Relaxed structures from a DFT study of O on As's site in Al8SbAs7 (F-43m)

They can include metastable forms and reference structures, such as a clean host or a free molecule. Learned potentials proposed many of the starting structures, and made any amorphous part.

A periodic cell (Al32As27OSb4, charge +1), relaxed in r2SCAN:
64
Lattice="0 11.485 0 -11.485 0 0 0 0 11.485" pbc="T T T"
As -5.769 0.016 0.017
As -11.469 5.716 0.017
Sb -5.751 5.734 0.018
As -2.865 8.62 0.026
Al -4.322 1.446 1.442
Al -10.039 7.163 1.442
Al -10.011 1.474 1.475
Al -7.276 4.209 1.453
Al -1.509 4.31 1.467
Al -4.254 7.231 1.513
Al -7.176 9.976 1.467
Al -1.485 10.001 1.516
As -0.052 2.851 2.85
As -8.634 11.433 2.85
As -5.792 2.872 2.873
As -8.613 5.692 2.873
As -0.005 8.582 2.877
As -2.903 11.48 2.877
As -3.007 5.719 2.981
As -5.766 8.478 2.98
Al -7.271 1.45 4.214
Al -10.035 4.214 4.214
Al -1.506 1.467 4.311
Al -1.505 7.194 4.252
Al -10.018 9.979 4.31
Al -4.291 9.98 4.251
Al -4.69 4.435 4.442
Al -7.05 6.795 4.442
O -6.111 5.375 5.379
As -11.466 0.019 5.714
Sb -5.747 0.011 5.735
As -8.611 2.874 5.688
As -3.007 2.98 5.722
Sb -11.473 5.738 5.735
As -8.505 8.478 5.723
As -2.816 8.669 5.731
Al -7.05 4.435 6.802
Al -10.041 1.444 7.162
Al -4.255 1.511 7.231
Al -1.507 4.258 7.195
Al -9.974 7.23 7.231
Al -7.227 9.978 7.195
Al -1.376 10.11 7.201
Al -3.965 7.52 7.512
As -5.764 2.981 8.476
As -8.504 5.721 8.476
As -2.867 0.026 8.615
As -0.009 2.879 8.578
As -11.459 8.618 8.615
As -8.606 11.476 8.578
As -2.823 5.74 8.665
As -5.745 8.662 8.666
Al -7.177 1.463 9.981
Al -1.486 1.516 9.998
Al -10.022 4.309 9.981
Al -4.297 4.257 9.979
Al -7.228 7.188 9.979
Al -9.97 9.999 9.998
Al -1.377 7.205 10.109
Al -4.28 10.108 10.109
As -8.636 2.849 11.431
As -2.904 2.882 11.472
As -8.603 8.581 11.472
Sb -0.011 11.474 11.472

A periodic cell (Al32As27OSb4, charge -1), relaxed in r2SCAN with forces of up to 0.12 eV/Å left:
64
Lattice="0 11.485 0 -11.485 0 0 0 0 11.485" pbc="T T T"
Sb -11.469 0.014 0.002
As -5.728 0.033 0.016
As -11.449 5.754 0.017
Sb -5.723 5.761 0.004
As -2.849 8.635 0.032
Al -9.98 1.503 1.494
Al -4.31 1.493 1.47
Al -7.218 4.26 1.508
Al -1.481 4.353 1.473
Al -9.995 7.175 1.464
Al -4.234 7.247 1.535
Al -7.131 10.002 1.473
Al -1.466 10.019 1.524
As -2.872 0.033 2.884
As -5.722 2.945 2.942
As -0.023 2.885 2.862
As -8.554 5.751 2.928
As -11.449 8.614 2.883
As -8.593 11.465 2.863
As -2.968 5.735 2.992
As -5.75 8.512 2.993
Al -7.225 1.49 4.233
Al -9.999 4.252 4.232
Al -1.475 1.495 4.336
Al -1.499 7.257 4.263
Al -9.986 10.011 4.334
Al -4.225 9.981 4.266
Al -4.663 4.569 4.614
Al -6.952 6.821 4.587
O -6.305 5.205 5.367
As -11.454 0.028 5.732
Sb -5.722 0.013 5.744
As -8.643 2.839 5.715
As -2.957 2.994 5.747
Sb -11.47 5.759 5.744
As -8.492 8.526 5.748
As -2.786 8.693 5.766
Al -7.106 4.387 6.848
Al -4.325 7.129 6.959
Al -10.043 1.438 7.185
Al -4.231 1.524 7.237
Al -9.963 7.251 7.238
Al -1.381 10.103 7.194
Al -1.502 4.293 7.251
Al -7.184 9.977 7.25
As -5.748 2.983 8.502
As -8.505 5.737 8.507
As -8.579 0.016 8.609
As -2.846 0.035 8.63
As -11.463 2.901 8.611
As -2.856 5.828 8.594
As -11.45 8.637 8.63
As -5.647 8.611 8.581
Al -4.233 4.31 9.944
Al -7.173 7.251 9.943
Al -7.141 1.489 10.012
Al -1.474 1.534 10.011
Al -9.994 4.339 10.015
Al -9.949 10.01 10.009
Al -1.409 7.199 10.073
Al -4.284 10.069 10.067
As -8.591 2.889 11.475
As -2.882 2.914 11.482
As -8.57 8.603 11.48

A periodic cell (Al32As27OSb4, atomic moments summing to 0.3 μB), relaxed in r2SCAN with forces of up to 0.11 eV/Å left:
64
Lattice="0 11.485 0 -11.485 0 0 0 0 11.485" pbc="T T T"
As -5.761 0.025 0.021
As -11.46 5.725 0.021
As -2.864 8.621 0.023
Al -10.005 1.481 1.479
Al -4.314 1.452 1.45
Al -7.256 4.229 1.463
Al -1.5 4.32 1.47
Al -10.033 7.171 1.45
Al -4.254 7.231 1.51
Al -7.166 9.985 1.47
Al -1.485 10 1.519
As -2.896 0 2.886
As -5.781 2.88 2.881
As -0.04 2.861 2.856
As -8.606 5.704 2.881
As 0 8.589 2.885
As -8.625 11.445 2.856
As -2.997 5.723 2.98
As -5.762 8.488 2.979
Al -7.258 1.459 4.228
Al -10.026 4.227 4.228
Al -1.496 1.472 4.32
Al -1.523 7.223 4.266
Al -10.013 9.989 4.32
Al -4.262 9.963 4.266
Al -4.679 4.45 4.464
Al -7.036 6.806 4.464
O -6.159 5.327 5.345
As -11.464 0.021 5.724
As -8.612 2.872 5.702
As -2.992 2.979 5.728
Sb -0.003 5.741 5.74
As -8.506 8.492 5.729
Sb -5.743 11.483 5.74
As -2.831 8.654 5.768
Al -7.043 4.442 6.813
Al -10.039 1.446 7.169
Al -4.252 1.507 7.231
Al -1.523 4.273 7.227
Al -9.979 7.233 7.231
Al -4.234 7.251 7.242
Al -7.212 9.962 7.227
Al -1.396 10.09 7.189
As -5.758 2.98 8.483
As -8.505 5.728 8.483
As -2.865 0.022 8.619
As -0.003 2.886 8.586
As -2.835 5.781 8.648
As -11.464 8.621 8.619
As -5.704 8.65 8.649
As -8.599 11.482 8.586
Al -7.167 1.471 9.988
Al -1.486 1.517 9.997
Al -10.015 4.319 9.988
Al -4.261 4.272 9.957
Al -7.213 7.223 9.958
Al -9.969 9.999 9.997
Al -1.394 7.193 10.093
Al -4.292 10.091 10.094
As -8.624 2.861 11.445
As -2.897 2.887 11.476
Sb -5.744 5.74 11.48
As -8.598 8.588 11.476
Sb -0.008 11.477 11.476

A periodic cell (Al32As27OSb4, charge +1), relaxed in r2SCAN with forces of up to 0.20 eV/Å left:
64
Lattice="0 11.485 0 -11.485 0 0 0 0 11.485" pbc="T T T"
As -5.793 0.007 0.01
As -8.606 2.829 0
As -11.484 5.719 0.01
As -2.889 8.615 0.004
As -3 2.859 0.115
Sb -5.76 5.63 0.112
Al -1.434 4.276 1.433
Al -10.007 7.107 1.438
Al -7.205 10.018 1.403
Al -10.028 1.47 1.467
Al -4.281 7.249 1.497
Al -1.562 10.048 1.5
Al -4.693 1.568 1.576
Al -7.075 3.884 1.598
O -6.112 2.482 2.489
As -8.602 0.005 2.818
As -8.488 5.603 2.846
As -11.452 8.65 2.839
As -3 0.12 2.866
As -11.48 2.875 2.87
As -2.806 5.807 2.852
As -5.746 8.632 2.875
Al -7.074 1.595 3.891
Al -9.966 4.246 4.246
Al -1.434 1.441 4.279
Al -7.166 7.162 4.272
Al -1.421 7.3 4.268
Al -4.241 10.008 4.262
Al -10.024 10.067 4.299
Al -3.911 4.69 4.676
Sb -5.748 0.113 5.626
As -8.485 2.851 5.605
As 0.001 0.006 5.708
Sb -11.453 5.746 5.742
As -8.598 8.603 5.716
As -2.818 2.865 5.795
As -5.738 5.794 5.786
As -2.853 8.638 5.756
Al -10.012 1.436 7.101
Al -4.285 1.506 7.246
Al -7.158 4.273 7.16
Al -9.969 7.239 7.242
Al -4.284 7.231 7.232
Al -7.224 10.031 7.17
Al -1.419 10.083 7.183
Al -1.427 4.276 7.294
As -2.895 0.011 8.612
As -11.457 2.843 8.64
As -5.752 2.874 8.633
As -8.594 5.713 8.601
As -2.857 5.758 8.64
As -5.753 8.641 8.636
As -0.005 8.611 8.604
As -8.626 11.477 8.571
Al -7.207 1.4 10.025
Al -1.563 1.502 10.045
Al -4.247 4.263 10.013
Al -7.223 7.17 10.028
Al -9.998 9.982 9.977
Al -10.034 4.306 10.065
Al -1.416 7.185 10.076
Al -4.315 10.079 10.079
As -8.626 8.574 11.47
Sb -0.031 11.469 11.466

A periodic cell (Al32As27OSb4, atomic moments summing to 0.3 μB), relaxed in r2SCAN with forces of up to 0.14 eV/Å left:
64
Lattice="0 11.485 0 -11.485 0 0 0 0 11.485" pbc="T T T"
As -5.775 0.026 0.024
As -8.602 2.833 0.009
As -11.473 5.726 0.011
As -2.885 8.623 0.012
As -2.986 2.869 0.112
Sb -5.756 5.633 0.117
Al -1.448 4.311 1.445
Al -10.004 7.117 1.446
Al -7.189 10.031 1.414
Al -10.024 1.474 1.478
Al -4.249 7.227 1.51
Al -1.553 10.048 1.514
Al -4.675 1.603 1.61
Al -7.081 3.9 1.621
O -6.176 2.458 2.465
As -8.605 0.001 2.833
As -2.987 0.117 2.872
As -0.007 2.875 2.871
As -8.494 5.622 2.856
As -2.813 5.796 2.889
As -11.453 8.645 2.855
As -5.741 8.62 2.875
Al -7.084 1.609 3.9
Al -9.976 4.248 4.245
Al -1.448 1.451 4.312
Al -7.145 7.145 4.303
Al -1.44 7.28 4.268
Al -4.243 10.007 4.261
Al -10.028 10.069 4.307
Al -4.183 4.385 4.38
Sb -5.749 0.119 5.629
As -8.494 2.857 5.612
As -11.475 0.015 5.723
Sb -11.452 5.75 5.75
As -8.588 8.61 5.717
As -2.816 2.899 5.79
As -5.694 5.769 5.762
As -2.853 8.639 5.758
Al -10.005 1.449 7.115
Al -7.145 4.305 7.138
Al -4.253 1.52 7.225
Al -9.961 7.242 7.24
Al -4.286 7.207 7.207
Al -7.21 10.034 7.176
Al -1.418 10.083 7.184
Al -1.443 4.275 7.284
As -2.887 0.018 8.614
As -11.45 2.859 8.642
As -5.746 2.881 8.617
As -8.586 5.721 8.605
As -2.854 5.764 8.642
As -11.482 8.615 8.607
As -5.739 8.643 8.636
As -8.612 11.484 8.58
Al -7.189 1.417 10.033
Al -1.553 1.514 10.043
Al -4.246 4.264 10.011
Al -7.21 7.179 10.03
Al -9.989 9.988 9.983
Al -10.02 4.31 10.072
Al -1.415 7.189 10.081
Al -4.308 10.089 10.085
As -8.613 8.584 11.477
Sb -0.029 11.474 11.471

A periodic cell (Al32As27OSb4, charge -1), relaxed in r2SCAN with forces of up to 0.36 eV/Å left:
64
Lattice="0 11.485 0 -11.485 0 0 0 0 11.485" pbc="T T T"
As -8.593 8.626 0.002
As -5.687 0.154 0.151
Sb -5.896 5.511 0.226
Al -10.057 1.443 1.444
Al -1.391 4.335 1.407
Al -10.047 7.187 1.431
Al -7.172 10.097 1.436
Al -4.313 7.165 1.482
Al -1.53 9.952 1.482
Al -4.185 1.673 1.694
Al -7.397 3.859 1.88
As -8.645 0.013 2.842
As -2.841 5.742 2.84
O -4.74 2.815 2.93
As 0.001 2.871 2.865
As -8.668 5.753 2.9
As -5.756 8.616 2.863
As -0.006 8.614 2.871
As -2.827 11.472 2.895
Al -7.306 1.916 3.823
Al -4.185 4.042 4.064
Al -1.391 1.409 4.331
Al -10.059 4.292 4.296
Al -7.164 7.133 4.297
Al -1.53 7.259 4.251
Al -4.302 10.048 4.252
Al -10.033 10.051 4.3
Sb -5.859 0.231 5.511
As -5.683 5.59 5.584
As -8.645 2.895 5.727
As -8.584 8.611 5.728
As -2.924 8.641 5.744
As -2.826 2.846 5.752
Sb -0.061 5.787 5.79
As -11.46 11.46 5.76
Al -7.169 4.304 7.124
Al -4.346 7.12 7.119
Al -7.196 10.077 7.147
Al -10.036 1.437 7.171
Al -4.299 1.489 7.177
Al -9.974 7.251 7.236
Al -1.451 10.05 7.174
Al -1.527 4.255 7.272
As -8.586 0.012 8.611
As -5.757 2.874 8.607
As -0.005 2.868 8.613
As -8.592 5.735 8.598
As -2.934 5.744 8.645
As -5.758 8.612 8.61
As -0.011 8.615 8.608
As -2.925 11.479 8.584
Al -1.532 1.488 9.964
Al -10.048 4.31 10.039
Al -1.459 7.18 10.043
Al -9.976 9.988 9.972
Al -7.165 1.441 10.091
Al -4.314 4.255 10.057
Al -7.213 7.155 10.068
Al -4.349 10.105 10.103
Sb -0.064 11.436 11.437
As -8.667 2.842 11.47
As -2.839 2.901 11.483
As -11.464 5.772 11.454
As -2.935 8.58 11.477

A periodic cell (Al32As27OSb4, charge -1), relaxed in r2SCAN with forces of up to 0.11 eV/Å left:
64
Lattice="0 11.485 0 -11.485 0 0 0 0 11.485" pbc="T T T"
As -8.541 8.626 0.012
As -5.6 0.118 0.123
As -8.557 2.85 0.061
Sb -5.78 5.58 0.126
Al -1.399 4.318 1.395
Al -10.01 7.175 1.415
Al -7.095 10.106 1.43
Al -10.008 1.458 1.47
Al -4.228 7.168 1.48
Al -1.445 9.915 1.459
Al -4.078 1.66 1.675
Al -7.252 4.099 1.787
As -2.941 5.601 2.848
As -8.556 0.057 2.864
As -11.482 2.846 2.858
As -8.645 5.75 2.905
As -11.453 8.566 2.872
As -5.722 8.591 2.852
As -2.754 11.411 2.859
O -6.475 3.165 3.163
Al -4.602 3.639 3.659
Al -7.241 1.783 4.107
Al -1.559 7.161 4.202
Al -4.232 9.998 4.21
Al -1.393 1.378 4.329
Al -10.043 4.254 4.269
Al -7.13 7.122 4.32
Al -9.998 10.045 4.294
Sb -5.758 0.129 5.578
As -2.926 2.837 5.609
As -5.677 5.544 5.55
As -8.563 8.604 5.732
As -2.886 8.589 5.72
As -8.642 2.888 5.761
Sb -0.04 5.75 5.758
As -11.427 11.446 5.757
Al -7.133 4.317 7.13
Al -4.33 7.061 7.069
Al -1.414 10.006 7.15
Al -10.01 1.406 7.185
Al -4.216 1.478 7.182
Al -1.552 4.191 7.173
Al -9.959 7.218 7.22
Al -7.177 10.038 7.178
As -8.535 0.01 8.63
As -11.45 2.861 8.576
As -5.716 2.852 8.592
As -8.567 5.73 8.609
As -2.887 5.71 8.592
As -11.453 8.592 8.602
As -5.708 8.589 8.585
As -2.857 11.45 8.574
Al -1.444 1.455 9.934
Al -4.236 4.212 10.01
Al -1.417 7.137 10.014
Al -7.181 7.182 10.035
Al -9.925 9.967 9.968
Al -7.088 1.428 10.109
Al -9.998 4.289 10.057
Al -4.285 10.07 10.08
As -2.763 2.857 11.421
Sb -11.46 11.431 11.442
As -11.432 5.748 11.456
As -2.86 8.561 11.455

A periodic cell (Al32As27OSb4, charge -1), relaxed in r2SCAN with forces of up to 0.11 eV/Å left:
64
Lattice="0 11.485 0 -11.485 0 0 0 0 11.485" pbc="T T T"
As -2.898 8.617 0.008
As -2.948 2.88 0.114
Sb -5.794 5.603 0.138
As -5.68 0.18 0.174
Al -1.408 4.333 1.397
Al -10.007 7.155 1.426
Al -7.138 10.087 1.401
Al -10.056 1.454 1.463
Al -4.247 7.199 1.507
Al -1.562 10.038 1.525
Al -7.266 3.936 1.614
Al -4.609 2.062 2.07
O -6.491 2.565 2.553
As -8.655 11.448 2.828
As -2.938 0.115 2.879
As -0.009 2.868 2.868
As -8.565 5.665 2.864
As -2.77 5.792 2.862
As -11.46 8.636 2.853
As -5.723 8.622 2.866
Al -7.253 1.62 3.934
Al -4.085 4.046 4.052
Al -4.227 10.032 4.242
Al -1.403 1.394 4.337
Al -10.015 4.254 4.256
Al -7.098 7.103 4.287
Al -1.451 7.279 4.263
Al -10.019 10.022 4.312
Sb -5.77 0.15 5.589
As -5.61 5.601 5.597
As -8.562 2.864 5.662
As -8.54 8.583 5.712
As -2.76 2.866 5.789
Sb -11.467 5.767 5.769
As -2.866 8.639 5.752
As -11.438 11.451 5.755
Al -7.102 4.295 7.1
Al -4.293 7.13 7.129
Al -10.009 1.432 7.152
Al -4.241 1.517 7.202
Al -9.932 7.241 7.235
Al -7.185 10.038 7.171
Al -1.425 10.062 7.197
Al -1.452 4.267 7.286
As -8.575 0 8.599
As -2.896 0.011 8.614
As -11.461 2.852 8.634
As -5.726 2.874 8.616
As -8.547 5.716 8.579
As -2.869 5.756 8.641
As -11.459 8.61 8.607
As -5.715 8.624 8.614
Al -1.565 1.525 10.042
Al -10.023 4.314 10.025
Al -4.237 4.25 10.038
Al -7.193 7.183 10.024
Al -9.968 9.993 9.983
Al -7.138 1.407 10.082
Al -1.427 7.199 10.062
Al -4.336 10.142 10.14
As -8.662 2.819 11.449
As -11.443 5.758 11.453
As -8.578 8.611 11.478
Sb -0.05 11.45 11.451

A periodic cell (Al64As55OSb8, charge +1), relaxed in r2SCAN with forces of up to 0.11 eV/Å left:
128
Lattice="-11.485 0 11.485 0 11.485 11.485 -11.485 11.485 0" pbc="T T T"
As -2.866 2.869 0.007
As -2.865 0.008 2.868
As 0 2.859 2.859
As -2.881 5.731 2.865
As -11.45 8.646 2.861
As -5.762 8.623 2.861
Al -4.318 4.307 4.307
Al -7.174 7.173 4.299
Al -10.022 10.079 4.317
Al -12.918 12.924 4.306
As -2.883 2.863 5.733
As -5.756 5.735 5.736
Sb -0.002 5.719 5.721
As -8.592 8.628 5.733
As -2.884 8.604 5.736
As -11.47 11.503 5.731
Sb -11.447 5.764 5.763
As -14.332 8.655 5.775
Al -10.002 12.924 7.127
Al -7.174 4.3 7.174
Al -4.326 7.166 7.167
Al -7.225 10.045 7.198
Al -12.89 10.096 7.203
Al -15.744 12.982 7.24
Al -12.982 15.717 7.23
Al -9.957 7.265 7.263
As -11.451 2.861 8.644
As -5.762 2.861 8.622
As -8.594 5.735 8.627
As -2.883 5.734 8.605
As -17.234 8.642 8.643
As -11.48 8.627 8.628
As -5.751 8.611 8.611
As -0.023 8.589 8.59
As -14.364 11.502 8.637
As -8.599 11.508 8.615
As -2.892 11.476 8.59
As -11.485 14.339 8.611
As -5.743 14.371 8.633
As -8.617 17.195 8.582
As -14.333 5.777 8.654
Al -7.225 7.198 10.045
Al -9.98 10.001 10
Al -4.318 10.047 10.047
Al -18.7 12.876 10.01
Al -15.741 15.732 9.993
Al -10.066 15.788 10.042
Al -12.932 18.642 10.043
Al -10.022 4.316 10.078
Al -12.892 7.204 10.098
Al -15.795 10.084 10.083
Al -7.17 12.925 10.068
Al -13.025 12.994 10.051
As -11.468 5.732 11.503
As -14.366 8.638 11.504
As -8.599 8.615 11.506
As -2.891 8.59 11.477
As -17.288 11.491 11.492
Sb -11.483 11.5 11.499
As -5.732 11.488 11.485
Sb -0.036 11.454 11.451
As -20.09 14.304 11.483
As -8.62 14.366 11.477
As -11.512 17.205 11.482
Sb -5.749 17.227 11.487
As -8.642 20.058 11.454
As -14.494 14.34 11.596
Sb -17.244 17.111 11.592
Al -12.917 4.305 12.923
Al -10.002 7.129 12.925
Al -18.701 10.01 12.878
Al -7.169 10.069 12.922
Al -21.517 12.944 12.944
Al -4.308 12.919 12.918
Al -12.928 15.757 12.915
Al -10.07 18.641 12.906
Al -15.744 7.238 12.983
Al -13.025 10.053 12.995
Al -9.981 12.987 12.987
Al -7.239 15.731 12.981
Al -15.767 18.729 12.988
Al -12.999 21.464 12.975
Al -16.179 13.052 13.052
Al -18.568 15.375 13.082
O -17.607 13.971 13.972
As -11.487 8.611 14.341
As -20.091 11.484 14.304
As -14.495 11.595 14.342
As -19.979 17.094 14.33
As -8.623 17.235 14.348
As -14.288 17.289 14.349
As -5.744 8.633 14.37
As -8.619 11.476 14.365
As -11.487 14.364 14.365
As -5.739 14.351 14.352
Al -18.568 13.081 15.375
Al -12.982 7.229 15.72
Al -15.742 9.993 15.733
Al -7.239 12.98 15.731
Al -21.458 15.719 15.72
Al -9.98 15.737 15.738
Al -15.721 21.495 15.745
Al -10.065 10.042 15.788
Al -12.928 12.915 15.758
Al -18.65 18.643 15.76
Al -12.914 18.793 15.775
Al -15.388 16.185 16.184
Sb -17.243 11.594 17.111
As -19.979 14.33 17.093
As -8.616 8.582 17.195
As -11.513 11.482 17.205
Sb -5.748 11.489 17.226
As -8.621 14.348 17.236
As -14.29 14.35 17.288
As -17.222 17.286 17.288
Al -12.932 10.042 18.643
Al -10.069 12.906 18.641
Al -18.652 15.76 18.644
Al -15.766 12.988 18.729
Al -21.485 18.699 18.699
Al -15.757 18.727 18.725
Al -18.726 21.456 18.691
Al -12.915 15.776 18.792
As -8.642 11.452 20.057
Al -13 12.975 21.462
Al -15.721 15.746 21.494
Al -18.727 18.691 21.456
Al -21.499 21.45 21.45

A periodic cell (Al64As55OSb8, charge -1), relaxed in r2SCAN with forces of up to 0.13 eV/Å left:
128
Lattice="-11.485 0 11.485 0 11.485 11.485 -11.485 11.485 0" pbc="T T T"
As -0.052 2.872 2.871
As -2.901 5.747 2.874
As -8.602 5.762 2.871
As -11.482 8.622 2.857
As -8.681 11.503 2.851
Al -4.332 4.319 4.322
Al -7.168 7.2 4.307
Al -10.068 10.071 4.303
Al -12.947 12.913 4.315
As -2.9 2.87 5.749
As -8.611 8.64 5.729
As -11.515 11.48 5.748
As -8.68 14.377 5.727
As -8.603 2.868 5.763
Sb -11.45 5.755 5.758
As -5.759 5.753 5.757
Sb -0.099 5.782 5.782
As -2.935 8.665 5.757
Al -7.206 10.1 7.129
Al -7.17 4.305 7.202
Al -4.337 7.194 7.196
Al -12.942 10.045 7.183
Al -10.07 12.926 7.157
Al -9.959 7.255 7.256
Al -15.754 12.982 7.262
Al -13.039 15.74 7.277
As -8.61 5.73 8.643
As -17.186 8.61 8.618
As -11.499 8.611 8.617
As -5.798 8.617 8.612
As -0.016 8.613 8.617
As -14.361 11.49 8.634
As -8.611 11.499 8.587
As -2.937 11.472 8.564
As -11.483 14.371 8.606
As -2.933 5.753 8.666
As -20.065 11.484 8.657
As -17.238 14.356 8.658
Al -12.946 7.179 10.048
Al -9.96 9.972 9.972
Al -4.337 10.033 10.036
Al -7.169 12.922 10.029
Al -12.953 12.979 9.994
Al -10.023 15.806 10.023
Al -10.07 4.303 10.069
Al -7.203 7.133 10.097
Al -15.81 10.125 10.127
Al -18.655 12.927 10.135
Al -15.775 15.74 10.086
Al -12.925 18.656 10.059
Sb -0.099 11.446 11.447
As -8.684 2.851 11.499
As -11.515 5.748 11.48
As -14.361 8.633 11.494
As -8.611 8.588 11.498
As -2.933 8.563 11.477
As -20.065 8.655 11.488
Sb -11.45 11.471 11.474
As -5.76 11.472 11.476
As -14.285 14.38 11.486
As -8.603 14.358 11.467
As -2.902 14.355 11.48
As -11.427 17.256 11.459
As -17.15 11.65 11.65
Sb -17.369 16.976 11.74
Al -12.948 4.315 12.912
Al -10.071 7.16 12.925
Al -7.17 10.027 12.924
Al -18.655 10.136 12.928
Al -21.573 12.94 12.94
Al -4.333 12.907 12.909
Al -12.846 15.824 12.888
Al -10.021 18.691 12.907
Al -15.754 7.259 12.984
Al -12.951 9.99 12.983
Al -9.97 12.976 12.977
Al -7.236 15.739 12.974
Al -15.774 18.628 12.975
Al -13.04 21.437 12.975
Al -15.628 13.172 13.177
Al -18.87 15.335 13.381
As -14.284 17.226 14.334
As -8.685 5.731 14.378
As -11.482 8.604 14.374
As -17.238 8.656 14.357
As -14.281 11.482 14.382
As -8.603 11.466 14.36
As -2.902 11.479 14.358
O -16.139 14.341 14.37
As -11.458 14.356 14.358
As -5.749 14.354 14.361
As -17.239 20.055 14.358
Al -18.856 13.389 15.326
Al -15.63 15.535 15.54
Al -13.042 7.277 15.742
Al -15.774 10.084 15.74
Al -7.235 12.967 15.746
Al -9.968 15.737 15.738
Al -12.952 18.72 15.734
Al -15.755 21.451 15.731
Al -10.022 10.021 15.809
Al -12.845 12.885 15.828
Al -21.573 15.773 15.774
Al -18.656 18.578 15.788
Sb -17.364 11.74 16.976
As -17.148 17.062 17.062
As -14.281 14.331 17.231
As -20.068 20.056 17.229
As -14.361 20.079 17.222
Sb -17.232 22.955 17.244
As -11.427 11.455 17.26
Al -15.774 12.975 18.63
Al -18.656 15.786 18.578
Al -15.811 18.586 18.587
Al -12.925 10.055 18.66
Al -10.02 12.904 18.694
Al -12.952 15.73 18.724
Al -21.488 18.716 18.721
Al -18.719 21.453 18.744
As -11.481 14.338 20.11
As -17.239 14.357 20.058
As -20.066 17.225 20.06
As -14.363 17.22 20.079
Al -13.042 12.971 21.437
Al -15.755 15.73 21.453
Al -18.72 18.737 21.461
Al -21.486 21.48 21.483
Sb -17.232 17.237 22.962

A periodic cell (Al64As55OSb8, atomic moments summing to 0.3 μB), relaxed in r2SCAN:
128
Lattice="-11.485 0 11.485 0 11.485 11.485 -11.485 11.485 0" pbc="T T T"
As -0.004 2.86 2.862
As -2.882 5.733 2.867
As -11.453 8.642 2.871
Al -4.321 4.308 4.31
Al -7.176 7.177 4.301
Al -10.028 10.078 4.315
Al -12.921 12.918 4.304
As -2.883 2.864 5.733
As -5.757 5.739 5.741
Sb -0.004 5.725 5.725
As -8.594 8.63 5.738
As -2.887 8.613 5.739
As -11.472 11.503 5.738
Sb -11.454 5.766 5.767
As -14.333 8.648 5.774
Al -10.003 12.933 7.126
Al -7.176 4.299 7.179
Al -4.323 7.17 7.172
Al -12.9 10.09 7.201
Al -7.22 10.051 7.197
Al -15.746 12.983 7.243
Al -12.985 15.722 7.234
Al -9.96 7.26 7.261
As -11.454 2.869 8.642
As -8.593 5.738 8.631
As -2.885 5.737 8.612
As -14.335 5.774 8.647
As -17.223 8.636 8.637
As -11.481 8.627 8.628
As -5.753 8.612 8.613
As -0.019 8.592 8.591
As -14.364 11.504 8.639
As -8.601 11.511 8.613
As -2.893 11.475 8.593
As -17.245 14.348 8.629
As -11.487 14.342 8.615
As -8.611 17.197 8.585
Al -9.98 10.002 10
Al -4.316 10.047 10.049
Al -18.697 12.881 10.028
Al -15.744 15.736 10.008
Al -10.061 15.792 10.042
Al -12.927 18.648 10.049
Al -10.029 4.315 10.076
Al -12.9 7.199 10.09
Al -7.219 7.195 10.052
Al -15.801 10.084 10.085
Al -7.163 12.935 10.053
Al -13.028 13.001 10.057
As -11.471 5.738 11.504
As -14.364 8.637 11.504
As -8.602 8.614 11.507
As -2.892 8.592 11.478
As -17.267 11.504 11.503
Sb -11.485 11.5 11.5
As -5.744 11.485 11.48
Sb -0.039 11.457 11.458
As -20.098 14.318 11.483
As -8.617 14.362 11.477
As -2.876 14.353 11.489
As -11.503 17.21 11.482
Sb -5.745 17.224 11.484
As -8.637 20.066 11.459
As -14.484 14.346 11.599
Sb -17.251 17.115 11.605
Al -12.92 4.304 12.92
Al -10.002 7.128 12.934
Al -18.697 10.028 12.88
Al -7.162 10.055 12.931
Al -21.513 12.947 12.946
Al -4.316 12.914 12.914
Al -12.945 15.794 12.929
Al -10.069 18.65 12.911
Al -15.746 7.241 12.983
Al -13.03 10.057 13.002
Al -9.988 12.993 12.993
Al -7.242 15.735 12.98
Al -15.734 18.702 13
Al -12.997 21.459 12.98
Al -16.168 13.081 13.081
Al -18.575 15.377 13.095
O -17.684 13.923 13.925
As -17.247 8.627 14.348
As -11.489 8.614 14.343
As -20.098 11.484 14.316
As -14.485 11.6 14.349
As -19.985 17.1 14.33
As -8.616 11.477 14.361
As -2.877 11.488 14.353
As -11.503 14.364 14.364
As -5.743 14.352 14.352
As -8.625 17.235 14.354
As -14.296 17.279 14.386
As -17.227 20.091 14.37
Al -18.574 13.092 15.379
Al -12.986 7.235 15.725
Al -15.746 10.007 15.735
Al -7.241 12.979 15.735
Al -21.459 15.721 15.721
Al -9.997 15.738 15.738
Al -15.727 21.476 15.742
Al -10.06 10.041 15.792
Al -12.945 12.929 15.794
Al -18.638 18.615 15.789
Al -12.933 18.772 15.768
Al -15.678 15.865 15.865
Sb -17.248 11.604 17.115
As -19.986 14.331 17.099
As -11.502 11.482 17.209
Sb -5.745 11.484 17.226
As -8.624 14.353 17.235
As -20.096 20.069 17.197
As -14.297 14.384 17.279
As -17.179 17.258 17.257
Al -12.927 10.049 18.647
Al -10.068 12.909 18.649
Al -18.638 15.791 18.613
Al -15.733 12.998 18.703
Al -21.477 18.703 18.703
Al -15.768 18.695 18.694
Al -18.723 21.454 18.701
Al -12.935 15.766 18.772
As -8.637 11.457 20.067
As -17.227 14.371 20.088
Al -12.998 12.978 21.459
Al -15.727 15.741 21.475
Al -18.723 18.7 21.455
Al -21.498 21.455 21.456
